Calculated properties

WC gives the Pb3S2Se(010) surface in P21/m, monoclinic (film 12.0 angstroms in thickness) (remark: doubtful: it includes the strain energy of another functional's geometry) a surface energy γ of 0.28 J m-2.
PBEsol gives the discandium trisulfide(010) surface in C2/c, monoclinic (film 10.8 angstroms in thickness) a surface energy γ of 0.53 J m-2.
PBEsol predicts that the (10-10) surface of WCo in P63/mmc (12.4 Å film) has a surface energy γ of 3.46 J m-2.
r2SCAN gives the Hf2AlB6(10-10) surface in P6/mmm, hexagonal (film 4.6 angstroms in thickness) a surface energy γ of 3.36 J m-2.
PBEsol gives the Ba4PI5(010) surface in C2/m, monoclinic (film 9.7 angstroms in thickness) a surface energy γ of 0.32 J m-2.
LDA predicts that the TaNiGe(100) surface in Pnma, orthorhombic (film 9.3 angstroms in thickness) (remark: doubtful: it includes the strain energy of another functional's geometry) has a surface energy γ of 3.25 J m-2.
HISS gives the TaWCN(11-20) surface in P-6m2, hexagonal (film 7.3 angstroms in thickness) (remark: doubtful: it includes the strain energy of another functional's geometry) a surface energy γ of 3.76 J m-2.
MS-PBEl gives the V5Cr(100) surface in Cmmm, orthorhombic (film 10.4 angstroms in thickness) (remark: doubtful: it includes the strain energy of another functional's geometry) a surface energy γ of 2.77 J m-2.
LDA gives the TiAuZn2(110) surface in F-43m, cubic (film 6.6 angstroms in thickness) (remark: doubtful: it includes the strain energy of another functional's geometry) a surface energy γ of 1.63 J m-2.
PBEsol predicts that the IrPt4Pd3(100) surface in I4/mmm, tetragonal (film 3.9 angstroms in thickness) (remark: doubtful: the cells may differ in a second way, such as a distortion that only some of them made, so their differences needn't come from the stated change) has a surface energy γ of 2.23 J m-2.
MACE-MPA-0 (machine-learned potential) predicts that the (100) surface of Ca2Ag in I4/mmm (7.3 Å film) has a surface energy γ of 0.59 J m-2.
r2SCAN+rVV10 predicts that the Hf5Te4(110) surface in I4/m, tetragonal (film 22.5 angstroms in thickness) has a surface energy γ of 0.74 J m-2.